First-principles data

PBEsol+D3(BJ) gives a neutral As-site vacancy (site 3 of 3) in Al7P4As3 [#160] (vs. pure elements, 42 atoms/cell) (remark: doubtful: it includes the strain energy of another functional's geometry) an energy of formation of 4.0 eV. PBE gives IrNiGe2 [Pmn21] (remark: doubtful: it includes the strain energy of another functional's geometry) an enthalpy of formation of -0.3 eV per atom. In experiments on bulk Al2S3 (P61), the band gap is 4.1 eV. r2SCAN predicts that the (0001) surface plane of Al2S3 (aluminum sulfide) [#167] (film 10.9 angstroms in thickness) has a calculated VBM–CBM gap of 1.8 eV. PBE predicts that neutral Sc on the Ga site (site 1 of 6) in ScAlGa6O12 [#1] (40-site supercell) has a calculated largest spacing between adjacent energy levels near the Fermi level of 2.760 eV and a calculated E_LUMO − E_HOMO of 2.760 eV. PET-OMat-S (machine-learned potential) gives the (11-20) surface plane of Nb2C (diniobium carbide) [#164] (film 6.3 angstroms in thickness) a surface energy of 2.9 J/m2. PBE gives the (010) surface of WMoC [Pna21] (12.2 Å film) a work function Φ of 4.2 eV. PBE gives the (010) surface plane of CoFe [#65] (film 6.0 angstroms in thickness) a work function Φ of 3.9 eV. Experiment gives TiO2 (P42/mnm) a smallest direct gap of 3.2 eV (rutile). WC predicts that rutile (titanium dioxide) has a calculated E_g^dir of 1.839 eV.